DFT results

- Re2Se3Te (P3m1): DFT-r2SCAN DOS within ~0.2 eV of E_F 0.632 states/eV per atom, spin polarization ratio near the Fermi energy 36.66 %, largest atomic spin magnetic moment 0.693 Bohr magnetons
- IrInBi (F-43m): PBE+SOC DOS within ~0.2 eV of E_F 0.437 states/eV per atom, average band velocity magnitude at E_F 6.179 10⁵ m/s